Simulation summary

| crystal | case | method | remark | result |
|---|---|---|---|---|
| gas-phase reaction ScCl → Sc + Cl | - | CCSD(T)//PBE0-D3(BJ) | not checked against measurements; a ground state's spin is unsure; the program warned about an electronic state | ΔH_diss(298 K) of the bond 438.1 kJ mol⁻¹ |
| nonpolar orthorhombic Pbcn polymorph of HfO2 at an Ce cation fraction of 3.12% | zero external stress, random alloy modelled by one Hf31CeO64 SQS | r2SCAN+rVV10 | not checked against measurements | energy relative to the polar orthorhombic Pca2_1 phase 66.2 meV per formula unit |
| H2 adsorbed on Mo(110) precovered with 2.3 PhEt per nm² | 1.75 nm² cell, PhEt: ethylbenzene | rev-vdW-DF2 | this method missed its lab check on clean surfaces; it may split as it lands; the clean surface's cell may differ in width | ΔE_ads relative to the clean surface (positive = weaker adsorption) -0.02 eV |
| amorphous InGaZnO4 with 6.9 OH groups/nm² | surface Ga atom (bonded to 4 O, and to O of the adsorbate; 2.4 Å below the adsorbate-free surface's top heavy atom) beside intact adsorbed acetic acid, surface coverage 0.86 nm⁻² | HSE06 ΔSCF on r2SCAN+rVV10 geometries | its lab check passed, but had no case like this; one small patch, and a learned potential made the glass; the surface is metastable, as it has a lower form | XPS chemical shift of Ga 2p3/2 from the substrate component 0.64 eV |
| gas-phase ion-pair formation e⁻ + TaCl5(PMe3) → TaCl5⁻ + PMe3⁺ + e⁻ | - | PBE0-D3(BJ)//ωB97X-D3(BJ) | not checked against measurements | 0 K thermochemical threshold energy 6.57 eV |
| reaction NH* → H* + N* on N-terminated ε-TaN(10-11) | - | harmonic transition-state theory on optB88-vdW//rev-vdW-DF2 | the same calculation in rev-vdW-DF2 missed its lab check on barriers | log10(k_1/s⁻¹), forward step, T = 200 °C -3.0; log10(k_1/s⁻¹), forward step, T = 300 °C -0.2; log10(k_1/s⁻¹), forward step, T = 400 °C 1.8; log10 of the reverse rate coefficient in s⁻¹ per surface site at 300 °C, for unit coverages of the reacting species -1.5 |
| Ag substitutional at the W site of freestanding single-layer 2H-WS2 | - | rev-vdW-DF2 | - | most stable charge state for E_F at midgap 0.00 e |
| reaction CHCHCHCO* + O* → CCHCHCO* + OH* on the Ru(0001) surface | - | harmonic transition-state theory on optB88-vdW//rev-vdW-DF2 | the same calculation in rev-vdW-DF2 missed its lab check on barriers | lg(k_f/s⁻¹) at 200 °C, site-normalised, unit coverages -1.8; lg(k_f/s⁻¹) at 300 °C, site-normalised, unit coverages 0.9; lg(k_f/s⁻¹) at 400 °C, site-normalised, unit coverages 2.7; log10 of the reverse rate coefficient in s⁻¹ per surface site at 300 °C, for unit coverages of the reacting species 3.6 |